Simulation summary

Task: estimate the LAK result for Ni3Sn-type Ni3Zr (r2SCAN-relaxed structure).
Answer: product ρλ of resistivity and mean free path (constant mean free path, along a) 60.8 ×10⁻¹⁶ Ω m², product ρλ of resistivity and mean free path (constant mean free path, along c) 20.8 ×10⁻¹⁶ Ω m² and product ρλ of resistivity and mean free path (constant mean free path, from the conductivity's mean over directions) 37.0 ×10⁻¹⁶ Ω m²

Q: What does HSE06-D3(BJ)//r2SCAN+rVV10 give for the reaction O-H* + MoO2Br2 → O-MoO2Br* + HBr at a full inhibitor layer of bis(dimethylamino)dimethylsilane (bound by SiMe2(NMe2)2 + H* → SiC4H12N* + C2H7N; 1.8 per nm²) on non-crystalline Al2O3 with 7.2 surface OH groups per square nanometer (1.11 nm² periodic slab model) (remark: not checked against measurements; an unconfirmed saddle; one patch of a glass that a learned potential made; the slab has a lower form)?
A: The transition-state energy (relative to the separated reactants) is -0.56 eV, the activation barrier (from the adsorbed state) is 0.97 eV and the shift of the transition-state energy by the inhibitor (inhibited less uninhibited surface, each at its best site) is 0.60 eV.

Task: estimate the HISS result for substitutional F at the O site in a-InGaZnO with In:Ga:Zn = 1:4:1 (O site, d(Ga–O) = 1.83, 1.92, 2.15 Å in the defect-free cell) (remark: a learned potential made the glass; not checked against measurements; one site in one model).
Answer: transition level below conduction band (+1/-1) -0.09 eV

Q: What does HSE06 on r2SCAN geometries give for an In atom (bonded to 5 O; 3.72 Å from the defect) at interstitial H (charge -1; as H on metal; nearest metals In at 1.8 Å, In at 2.9 Å, Zn at 3.3 Å, In at 3.4 Å and Zn at 3.5 Å) in amorphous InGaZnO4 of low density (5.24 g/cm³) (remark: such values missed their lab check, which had only other elements; a learned potential made the glass; usually not the lowest form at this charge)?
A: The quadrupole coupling C_Q of ¹¹⁵In is 216 MHz.

Task: estimate the r2SCAN+rVV10 result for Al0.67Sc0.33N:P (wurtzite, 2.08% of anion sites substituted) (σ = 0, single SQS configuration, Al32Sc16PN47).
Answer: effective coordination number of Al 3.9, mean bond length of Al 1.908 Å, effective coordination number of Sc 4.0, mean bond length of Sc 2.084 Å, effective coordination number of N 3.8 and mean bond length of N 1.947 Å

Q: What does optB88-vdW//rev-vdW-DF2 give for the reaction Ru(cymene)(chd)* → Ru(cyclo[C(C(CH3)2)CHCHC(CH3)CHCH])(chd)* + H* on Ru(0001) precovered with 0.6 cymene per nm² (1.59 nm² cell, chd: 1,3-cyclohexadiene, cymene: p-cymene) (remark: the same calculation in rev-vdW-DF2 missed its lab check on clean surfaces' barriers)?
A: The activation barrier from the adsorbed reactant is 0.34 eV and the energy of the transition state less that on the clean surface, both relative to the gas is 0.25 eV.

Task: estimate the r2SCAN+rVV10 result for a surface Mo atom (bonded to 2 O and 10 Mo, and to N of the adsorbate; 1.1 Å below the adsorbate-free surface's top heavy atom) beside intact adsorbed benzotriazole on Mo(110), with half a layer of O in threefold hollows (2×1) (coverage 0.89 per nm²).
Answer: shortest bond length Mo-O 2.05 Å, longest bond length Mo-O 2.09 Å, shortest bond length Mo-Mo 2.64 Å, longest bond length Mo-Mo 3.18 Å and bond length Mo-N (to the adsorbate) 2.23 Å

Task: estimate the RPBE//r2SCAN+rVV10 result for the reaction La(NH3)* + NH3(g) → La(NH3)2* at a top La atom (originally bonded to 8 Cl) on LaCl3(10-10) (in-plane supercell area: 1.96 nm2) (remark: not checked against measurements; a state may be metastable).
Answer: reaction energy of the ligand's uptake -0.19 eV

Q: What does ωB97M-V//ωB97X-D3(BJ) give for gaseous ReI4 (name: rhenium tetraiodide)?
A: The Re 5d share of the orbital emptied by vertical ionization is 50 %, the I 5p share of the orbital emptied by vertical ionization is 46 % and the root-mean-square radius of the orbital emptied by vertical ionization is 2.2 Å.

Q: What does HSE give for wurtzite-type AlN with lanthanum substituted on 4.17% of the cation sites (σ = 0, monodomain, single SQS configuration, Al46La2N48) (remark: not checked against measurements)?
A: The piezoelectric constant e33 is 1.56 C/m², the piezoelectric constant e31 is -0.59 C/m², the piezoelectric constant e15 is -0.42 C/m² and the piezoelectric constant e31,f of a clamped film is -1.07 C/m².

Q: What does r2SCAN+rVV10 give for a top Al atom (originally bonded to 5 F) carrying 1 Cl (the surface has 1 F fewer) on α-AlF3(11-20) (in-plane supercell area: 1.39 nm2)?
A: The Bader charge of the Al atom is 2.61 e, the outward displacement of the Al atom is 0.00 Å, the length of the Al atom's shortest bond to the surface is 1.76 Å and the number of the Al atom's remaining bonds to the surface is 4.

Task: estimate the r²SCAN result for Au substituting for Si at the Σ13 (510)[001] symmetric tilt grain boundary in diamond-cubic Si (substituting on the most open Si site, charge 0, one solute atom per 1.51 nm²) (remark: not checked against measurements).
Answer: segregation energy from a substitutional site in bulk Si (negative if bound) -0.81 eV

Task: estimate the ωB97M-V//ωB97X-D3(BJ) result for the gas-phase reaction of NiCl2 with H2O giving the oxidative-addition product NiH(OH)Cl2 (remark: this method missed its lab check on transition metals' reaction enthalpies; spin-contaminated; a species has a lower, rearranged form).
Answer: reaction enthalpy at 298 K 285.7 kJ/mol, Gibbs energy of reaction at 100 °C and 1 bar 332.7 kJ/mol, Gibbs energy of reaction at 200 °C and 1 bar 344.9 kJ/mol, Gibbs energy of reaction at 300 °C and 1 bar 356.8 kJ/mol and Gibbs energy of reaction at 400 °C and 1 bar 368.5 kJ/mol

Q: What does rev-vdW-DF2 with HSE06 band edges give for the point defect O_Te in monoclinic As2Te3 (4i Wyckoff site, 3 As neighbours, mean distance 2.82 Å, chemical potentials set to the elemental phases) (remark: a lower state may be missing; not checked against measurements)?
A: The formation energy with Fermi level in mid gap is -1.13 eV and the most stable charge with Fermi level in mid gap is 0.00 e.

Task: estimate the PBEsol (partly with r2SCAN force constants) + T-matrix result for the point defect B_i in zinc-blende GeSi (modeled as ordered, charge state q = +1) (remark: not checked against measurements; from a small supercell, whose images affect the defect strongly; the real, disordered material conducts heat much less well).
Answer: resonant phonon-scattering frequency 4.4 THz

Task: estimate the r2SCAN+rVV10 result for a (0001)-cut slab of B4 (wurtzite, P63mc) AlN with 6 cationic layers and vacuum on both sides (2×2 supercell, 2 OH⁻ adsorbed on the positive surface and as many H⁺ on the negative surface per 33 Å² cell) (remark: not checked against measurements; unsure, as the film's gap is nearly or fully closed in r2SCAN+rVV10; sensitive to the arrangement of H).
Answer: vacuum level at the polarization's positive face minus that at its negative face -3.04 eV